distorted form of the adsorbate-free c-TaN(100) surface, C atom (bonded to 3 H and In) of intact adsorbed InMe3, θ = 0.65 nm⁻²; r2SCAN+rVV10 (remark: the thin slab distorts; the surface is metastable, as it has a lower form; at best metastable, as a reacted form is lower); bond length C-H 1.09 Å; bond length C-In 2.17 Å; height above the adsorbate-free surface's top heavy atom 2.7 Å
Ga-Zn-O in the amorphous phase (Ga:Zn at. ratio 1:5), O atom (neighbours Ga at 1.83 Å (which has 4 O), Zn at 1.99 Å (4 O), Zn at 2.02 Å (4 O), Zn at 2.27 Å (5 O)), no defects, quench #6, broadening = 1 eV, energy calibrated to expt. ZnO peak; r2SCAN with half a core hole (remark: not checked against measurements; a learned potential made the glass); peak cross-section of the O K-edge absorption (1st of 2 peaks) 1.09 Mb; peak cross-section of the O K-edge absorption (2nd of 2 peaks) 1.07 Mb